Within RPBE, Pnma NiSi(010) ∥ TaN(0001) (WC-type, Ta-terminated) coincidence interface with P on an Si site (area per solute 1.42 nm², supercell with 5:19 surface cells, rotation angle 7.4°, in-plane strains in TaN of 3.5% and -3%) (remark: not checked against measurements; an idealized interface, with no sites tried inside the TaN) is found to have a segregation energy from a substitutional site in bulk NiSi (negative if bound) (most stable site) of -0.38 eV.